Calculated properties

| compound | space group | functional | result |
|---|---|---|---|
| ZrIrSi3 (zirconium iridium silicide) | I4mm | revPBE | electronic density of states near the Fermi level (within about 0.2 eV) 0.398 states/eV per atom |
| fcc LaH3 | - | LDA | electronic density of states near the Fermi level (within about 0.2 eV) 0.037 states/eV per atom |
| HfZrN2 | P4/mmm | r²SCAN | electronic density of states near the Fermi level (within about 0.2 eV) 0.307 states/eV per atom; average Fermi velocity 10.21 10⁵ m/s; shear modulus (VRH average) 161.7 GPa; Hill-averaged Young's modulus 405.1 GPa; elastic stiffness c11 479.7 GPa; elastic stiffness c12 215.5 GPa |
| hcp Y | P63/mmc | PBEsol+SOC | electronic density of states near the Fermi level (within about 0.2 eV) 1.950 states/eV per atom; average Fermi velocity 2.584 10⁵ m/s |
| Ta3Sb (tantalum antimonide) | Pm-3n | rev-vdW-DF2 | electronic density of states near the Fermi level (within about 0.2 eV) 0.355 states/eV per atom |
| ScIrSi3 | I4mm | GGA-PBE | electronic density of states near the Fermi level (within about 0.2 eV) 0.318 states/eV per atom |
| intermetallic WMoCuAl5 | P4/mmm | GGA-PBEsol | electronic density of states near the Fermi level (within about 0.2 eV) 0.117 states/eV per atom; shear modulus (VRH average) 109.4 GPa; Hill-averaged Young's modulus 267.2 GPa; elastic stiffness c11 266.7 GPa; elastic stiffness c12 145.5 GPa; elastic stiffness c13 74.03 GPa |
| B2 YZn | Pm-3m | r²SCAN | electronic density of states near the Fermi level (within about 0.2 eV) 0.917 states/eV per atom; average Fermi velocity 3.713 10⁵ m/s |